Calculated properties

r2SCAN gives the c-type threading dislocation in indium(III) nitride (InN) (space group P6_3mc) (Burgers vector b = [0001], ξ ∥ [0001], most stable core structure found, periodic dipole array, core–core distance 20 Å) (remark: not checked against measurements; the cell has little or no gap, so it may not be converged) a shortest In–N bond in the dislocation core of 2.12 Å, a longest In–N bond length in the core of 2.48 Å, a shortest In–In bond in the dislocation core of 2.71 Å, a largest In–In bond distance in the core region of 2.76 Å and a d_N-N (core) of 1.18 Å.